Formula, Space group, System, Functional, Remark, Result
orthorhombic TiMo2Pt, Ama2, -, DFT-PBEsol, -, elastic Debye temperature 396.1 K
Ba2CaPbTe4, P2/m, -, DFT-PBEsol, doubtful, mean electron effective mass 0.39 m_e
monoclinic K5AuI2Br2, Cm, -, DD-RSH-CAM, -, calculated band gap 5.0 eV
orthorhombic lithium tetraselenophosphate, Pmn21, -, DFT-PBEsol, -, lowest optical phonon at the zone centre (negative if imaginary) 34.85 cm⁻¹; mean electronic relative permittivity 5.223; long-wavelength refractive index (mean over directions) 2.285
tetragonal Al2PtPd, P4/mmm, -, DFT-PBEsol, doubtful, Drude plasma energy (along c) 7.609 eV
trigonal lanthanum oxyselenide, P-3m1, pressurized to 2 GPa, DFT-HSE06, -, calculated band gap 3.4 eV
orthorhombic Pb4GeTe5, Immm, -, DFT-HSE06, -, calculated smallest direct gap 0.942 eV
hexagonal hydrogen, P63/mmc, pressurized to 2 GPa, rVV10, doubtful: two programs disagree under rVV10, lowest optical phonon at the zone centre (negative if imaginary) -204.9 cm⁻¹
tetragonal Rh4Ni, I4/m, -, r2SCAN+rVV10, -, volume 13 Å³/atom
rhombohedral NbGaF6, R-3, -, DFT-r2SCAN, -, volume 23 Å³/atom
tetragonal SrCd4, I4/mmm, -, DFT-PBEsol, -, lowest optical phonon at the zone centre (negative if imaginary) 52.87 cm⁻¹
Na2CuGaF6, C2/m, -, SevenNet-l3i5 (machine-learned potential), -, formation energy -2.4 eV/atom
BaTiP2S8, P-3, +3% biaxial strain in the (0001) plane, DFT-PBEsol, -, "energy relative to the unstrained cell 9.519 meV/atom; mean in-plane stress, positive in tension 2.259 GPa"
tetragonal HfZrIn, I4mm, -, N12, -, formation energy -0.2 eV/atom
rhombohedral In2Ga5P3As4, R3m, -, SCAN+rVV10, -, hole mass (harmonic mean over directions) 0.182 m_e
orthorhombic TaRu3Al2, Cmmm, -, PET-OMat-S (machine-learned potential), -, bulk modulus 219 GPa